Computed values

Crystal & Symmetry & Case & Functional & E$_f$ [eV] \\
\hline
V2CoAl & I4/mmm & neutral V vacancy (next to 5 Al, 4 Co and 5 V), 32-atom cell, from the pure elements & MACE-MPA-0 (machine-learned potential) & 2.66 \\
monoclinic LiCoPO$_4$ & C2/c & neutral antisite cobalt on the lithium sublattice, 42-atom cell, μ$_i$ = μ$_i$(pure element) & PBEsol & 4.30 \\